- OsSiTe (space group Pmn21): DFT-r2SCAN density 10.17 g/cm³, cohesive energy 5.10 eV/atom
- scheelite-type AgReO4: r2SCAN+rVV10 density 7.36 g/cm³, energy above competing phases -151 meV/atom, cohesive energy 5.19 eV/atom; vs measured: density 7.05 g/cm³ (298 K)
- Tc2Os (space group P6_3/mmc): DFT-r2SCAN density 15.13 g/cm³, energy above competing phases 21 meV/atom, cohesive energy 6.93 eV/atom, states at Fermi level 0.83 per eV per atom
- UFeB2 (space group Pnma): DFT-r2SCAN density 11.73 g/cm³, energy above competing phases 151 meV/atom, cohesive energy 5.92 eV/atom, states at Fermi level 0.79 per eV per atom